DFT results

crystal, space group, system, method, remark, isotropic ¹³⁹La hyperfine coupling a [MHz], axial ¹³⁹La hyperfine coupling b (A∥ = a + 2b) [MHz]
hexagonal La2O3, P-3m1, "Ge on La's site, charge 0, spin 1/2, about C3v symmetry, nucleus: La with 7 O at 2.35 to 2.67 Å, 3.48 Å from the atom with the most spin, mean of 3 alike", DFT-HSE06, this charge is never the stable one; the isotropic part lacks core polarization, 15.6, 0.67